Simulation summary

Within SevenNet-l3i5 (machine-learned potential), Tl2NaInF6 (space group I4/m) (remark: without LO-TO splitting) is found to have a highest phonon wavenumber at q = 0 (without LO–TO splitting) of 464 cm⁻¹.

MgGa2O3Se (space group P1) was studied in DFT-r2SCAN, where its V/N equals 15.4 Å³ per atom.

SrAg2S2 (space group P-3m1) was studied in vdW-DF3-opt1, where its computed lowest direct bandgap equals 0.738 eV.

Within HSE12, Hf2S (space group P6_3/mmc) is found to have a lowest ω_opt(Γ) (< 0 if imaginary) of 82.66 cm⁻¹.